DFT results

Compound, Space group, System, Method, Calculated smallest direct gap [eV]
Sb2AsClI2, Pmc21, -, PBE+D3(BJ), 0.670
TiSiC2, P3m1, +1% isotropic strain within the (0001) plane, HSE06+D3(BJ), 2.038